DFT results

With HISS+SOC, we obtain for tetragonal TaAlC2 (No. 123) a density of states within about 0.2 eV of the Fermi energy of 0.114 states/eV per atom. With DFT (PBEsol), we obtain for rhombohedral Zr2NbMoC3 (No. 160) (lattice fixed to that of Ta2NbMoC3) a density of states within about 0.2 eV of the Fermi energy of 0.427 states/eV per atom. With DFT (LDA), we obtain for orthorhombic HfNb2AlC4 (No. 47) a density of states within about 0.2 eV of the Fermi energy of 0.248 states/eV per atom. With r²SCAN+SOC, we obtain for tetragonal Y2ScCu (No. 99) a density of states within about 0.2 eV of the Fermi energy of 1.336 states/eV per atom and an average v_F of 2.353 10⁵ m/s. Calculations on MnP-type NiSi (+4.5% (001) biaxial strain) with DFT (r2SCAN) yield a density of states within about 0.2 eV of the Fermi energy of 0.235 states/eV per atom, an E(ε) − E(0) of 42.22 meV atom⁻¹ and an average in-plane stress (tensile positive) of 11.85 GPa. Calculations on hexagonal Mo2VC (No. 194) with DFT (PBEsol) yield a density of states within about 0.2 eV of the Fermi energy of 0.776 states/eV per atom, a DOS spin polarization near E_F of 1.04 % and a maximum spin magnetic moment on a single atom of 0.662 Bohr magnetons. Calculations on monoclinic Ta2WMoC2 (No. 6) with HISS yield a density of states within about 0.2 eV of the Fermi energy of 0.352 states/eV per atom. With hybrid DFT (HSE06), we obtain for Au2AgGa (R-3m) a density of states within about 0.2 eV of the Fermi energy of 0.199 states/eV per atom and an average v_F of 12.51 10⁵ m/s. With hybrid DFT (HSE06), we obtain for rhombohedral Mg4Au2In (No. 166) (remark: doubtful: the k-mesh, or the interpolation on it, may be too coarse) a density of states within about 0.2 eV of the Fermi energy of 0.325 states/eV per atom. Calculations on tetragonal TiCu2Ge (No. 123) with DFT (r2SCAN) yield a density of states within about 0.2 eV of the Fermi energy of 0.570 states/eV per atom, an average v_F of 3.681 10⁵ m/s, a Drude plasma energy ħω_p averaged over directions of 4.333 eV, an ab-plane unscreened plasma frequency of 4.596 eV, a Drude plasma energy ħω_p along the c axis of 3.753 eV and a direction-averaged ρλ of 12.16 10⁻¹⁶ Ω m². With WC, we obtain for orthorhombic VCr3B2 (No. 42) a density of states within about 0.2 eV of the Fermi energy of 0.834 states/eV per atom. With DFT (PBEsol), we obtain for WCr2 (Fd-3m) a density of states within about 0.2 eV of the Fermi energy of 1.512 states/eV per atom. With r²SCAN+D3(BJ), we obtain for cubic ZrNbVW (No. 216) (lattice fixed to that of TiNbVW) a density of states within about 0.2 eV of the Fermi energy of 1.283 states/eV per atom, an average v_F of 4.672 10⁵ m/s, a Drude plasma energy ħω_p averaged over directions of 7.413 eV and a direction-averaged ρλ of 4.836 10⁻¹⁶ Ω m². With hybrid DFT (HSE06), we obtain for hexagonal TaNbC2 (No. 187) a density of states within about 0.2 eV of the Fermi energy of 0.368 states/eV per atom and an average v_F of 7.082 10⁵ m/s. With DFT (PBEsol), we obtain for Sc3Zn2Ga (P4/mmm) a density of states within about 0.2 eV of the Fermi energy of 0.811 states/eV per atom, an isotropic shear modulus μ (Hill approximation) of 46.27 GPa, a VRH Young's modulus of 117.4 GPa, a stiffness matrix element C11 of 113.9 GPa, a stiffness matrix element C12 of 68.32 GPa and a stiffness matrix element C13 of 71.84 GPa. With LAK, we obtain for dhcp Pd (P63/mmc) (-1.6% uniaxial strain along [11-20]) a density of states within about 0.2 eV of the Fermi energy of 2.233 states/eV per atom, an average v_F of 2.210 10⁵ m/s, an E(ε) − E(0) of 0.510 meV atom⁻¹ and a longitudinal stress in uniaxial tension (+) or compression (−) of -0.823 GPa. With r²SCAN+D3(BJ), we obtain for La2CuZn (R3m) a density of states within about 0.2 eV of the Fermi energy of 0.882 states/eV per atom, an average v_F of 3.205 10⁵ m/s, an isotropic shear modulus μ (Hill approximation) of 23.91 GPa, a VRH Young's modulus of 56.08 GPa, a stiffness matrix element C11 of 90.56 GPa and a stiffness matrix element C12 of 21.82 GPa. Calculations on monoclinic CuAl5 (No. 12) with hybrid DFT (HSE06) yield a density of states within about 0.2 eV of the Fermi energy of 0.322 states/eV per atom. Calculations on trigonal BaSrCu2P2 (No. 164) with DFT (r2SCAN) yield a density of states within about 0.2 eV of the Fermi energy of 0.138 states/eV per atom. With DFT (PBEsol), we obtain for tetragonal Hf4RhCd (No. 123) (lattice fixed to that of Hf4RhIn) a density of states within about 0.2 eV of the Fermi energy of 0.683 states/eV per atom, a Drude plasma energy ħω_p averaged over directions of 3.650 eV, an ab-plane unscreened plasma frequency of 4.152 eV, a Drude plasma energy ħω_p along the c axis of 2.340 eV, a direction-averaged ρλ of 15.49 10⁻¹⁶ Ω m² and a basal-plane ρλ of 12.08 10⁻¹⁶ Ω m². With DFT (r2SCAN), we obtain for LaAg2Al2 (I4/mmm) (at 1.5 GPa) a density of states within about 0.2 eV of the Fermi energy of 0.553 states/eV per atom. With r²SCAN+D3(BJ)+SOC, we obtain for orthorhombic Zr2Ti3VO2 (No. 44) a density of states within about 0.2 eV of the Fermi energy of 0.584 states/eV per atom. With hybrid DFT (HSE06), we obtain for Ba2AuCuP2 (P-6m2) a density of states within about 0.2 eV of the Fermi energy of 0.045 states/eV per atom, an isotropic shear modulus μ (Hill approximation) of 37.73 GPa, a VRH Young's modulus of 94.03 GPa, a stiffness matrix element C11 of 123.8 GPa, a stiffness matrix element C12 of 38.63 GPa and a stiffness matrix element C13 of 35.42 GPa. Calculations on monoclinic ZrTiGeSi3 (No. 5) with HISS yield a density of states within about 0.2 eV of the Fermi energy of 0.265 states/eV per atom.